Simulation summary

| crystal | case | theory | remark | result |
|---|---|---|---|---|
| substitutional Cl at the O site in a-InGaZnO with In:Ga:Zn = 5:1:3 | at an O site originally bonded to Zn at 2.10 Å, In at 2.10 Å, In at 2.12 Å, In at 2.33 Å, Fermi level at the conduction band minimum, against ½Cl2 and ½O2 | DD-PBE0 | a learned potential made the glass; not checked against measurements; one site in one model; includes a lasting rearrangement of the glass | formation energy (charge +1) 1.50 eV |
| Cp adsorbed on Si-terminated Mo5Si3(110) | - | rev-vdW-DF2 | this method missed its lab check | formation energy (against CH4(g) and H2(g)) 5.19 eV |
| MeCp adsorbed on Si-terminated HfSi(210) (axes b < c < a) | - | rev-vdW-DF2 | this method missed its lab check | formation energy (against CH4(g) and H2(g)) 4.84 eV |
| interstitial O near the interface of amorphous La2O3 on amorphous SiO2 | 2.0 Å into the amorphous SiO2 from interface 1, bonded to 1 La + 1 O + 1 Si at charge 0, bonded to 2 Si at charge -2, Fermi level at the VBM of amorphous La2O3, against O2 molecules | HISS | one site in one model; the defect moves or rebonds away from this site; its depth differs with its charge; not checked against measurements | formation energy (charge -1) 3.69 eV |
| O-site N in amorphous Ga-Zn mixed oxide ([Ga]:[Zn] = 1:1) | at an O site originally bonded to Ga at 1.85 Å, Ga at 1.89 Å, Zn at 1.97 Å, Fermi level at the conduction band minimum, against ½N2 and ½O2 | HSE06 (relaxed in HSE06) | a learned potential made the glass; not checked against measurements, and a related check on crystals missed; one site in one model; includes a lasting rearrangement of the glass | formation energy (charge -1) 3.01 eV |
| near-interfacial Ag_i defect in an a-Al$_2$O$_3$/a-InGa$_3$Zn$_2$O$_8$ stack | 1.5 Å into the amorphous InGa3Zn2O8 from interface 2, bonded to 4 O at charge +3, bonded to 3 O + 1 Zn at charge +1, Fermi level at the VBM of amorphous InGa3Zn2O8, against fcc Ag | DFT-HSE06 | one site in one model; includes a wider rearrangement of the stack; the defect moves or rebonds away from this site; not converged with the cell's size; a hybrid's energy for a metal is a doubtful reference; not checked against measurements | formation energy (charge +3) -2.93 eV; formation energy (charge +2) -2.13 eV |
| Rh(100) slab carrying adsorbed Rh(cyclo[CH$_2$CHCHCHCHCH]) | - | RPBE//rev-vdW-DF2 | the same calculation in rev-vdW-DF2 missed its lab check; a bond is so stretched that an adsorbate may be little more than its pieces | formation energy (against Rh(s), CH4(g) and H2(g)) 7.09 eV |
| SiH$_3$SiHSiH$_3$ on N(CH$_3$)$_2$-precovered (4.0 nm⁻²) Si-terminated tetragonal MoSi$_2$(112) | 1.24 nm² cell | RPBE//rev-vdW-DF2 | the same calculation in rev-vdW-DF2 missed its lab check on clean surfaces | formation energy (against SiH4(g) and H2(g)) 1.82 eV; change in adsorption energy from the clean surface (positive if weaker) 2.10 eV |
| Zn on Hf's site near the interface of amorphous HfO2 on amorphous InGaZn4O7 | 5.9 Å into the amorphous HfO2 from interface 1, at a site bonded to 6 O, Fermi level at the VBM of amorphous InGaZn4O7, against hcp Zn and hcp Hf | DFT-r2SCAN | one site in one model; not checked against measurements | formation energy (charge -1) 10.55 eV; formation energy (charge -2) 11.16 eV |
| C interstitial near the SiO$_2$/4H-SiC(11$\bar{2}$0) interface | 0.7 Å into the 4H-SiC from interface 2, bonded to 1 C + 3 Si at charge +2, bonded to 1 C + 3 Si at charge -2, Fermi level at the VBM of 4H-SiC, against graphite | DFT-HSE06 | one site in one model; includes a wider rearrangement of the stack; the defect moves or rebonds away from this site; not converged with the cell's size; not checked against measurements | formation energy (charge -1) 4.45 eV; formation energy (charge -2) 6.51 eV |
| interstitial Ge near the interface of HfO2/SiO2 on Si0.75Ge0.25(001) strained to Si | 0.9 Å into the Si0.75Ge0.25 from interface 4, the lower (001) face of Si0.75Ge0.25 against SiO2, bonded to 3 O at charge +2, bonded to 2 Si at charge -1, Fermi level at the VBM of Si0.75Ge0.25, against Ge | DFT-HSE06 | one site in one model; its depth differs with its charge; not checked against measurements | formation energy (charge +2) 2.45 eV |
| Al(CH3CH(CH2)CH3)Cl adsorbed on Al/Ru-terminated RuAl(110) | - | r²SCAN+rVV10//rev-vdW-DF2 | the same calculation in rev-vdW-DF2 missed its lab check; the slab's lower magnetic state isn't used | formation energy (against Al(s), CH4(g), HCl(g) and H2(g)) -0.58 eV |
| CH$_2$CH(O)CCH on the (100) surface of iridium | - | r²SCAN+rVV10//rev-vdW-DF2 | the same calculation in rev-vdW-DF2 missed its lab check | formation energy (against CH4(g), H2O(g) and H2(g)) 3.67 eV |
| AlClI3 adsorbed on Al-terminated Ni2Al3(10-11) | - | r²SCAN+rVV10//rev-vdW-DF2 | the same calculation in rev-vdW-DF2 missed its lab check; an adsorbate has partly split; some starts fell apart, so it may be short-lived | formation energy (against Al(s), HCl(g), HI(g) and H2(g)) -7.40 eV |
| SiH2CH3 adsorbed on Si-terminated PtSi(011) (axes b < a < c) precovered with 3.8 CH3 per nm² | 1.58 nm² cell | optB88-vdW//rev-vdW-DF2 | the same calculation in rev-vdW-DF2 missed its lab check on clean surfaces | formation energy (against CH4(g), SiH4(g) and H2(g)) -0.77 eV; change in adsorption energy from the clean surface (positive if weaker) 0.03 eV |
| amorphous indium gallium zinc oxide (In:Ga:Zn = 2:1:1 in atomic ratio) with interstitial oxygen | at a site where it rests at charge 0 as a peroxide ion, with O bonded to Ga at 2.01 Å, In at 2.18 Å, and O bonded to In at 2.20 Å, In at 2.21 Å, In at 2.60 Å, Fermi level at the conduction band minimum, against ½O2 | DD-PBE0 | a learned potential made the glass; not checked against measurements, and a related check on crystals missed; one site in one model; includes a lasting rearrangement of the glass | formation energy (charge -2) -1.46 eV |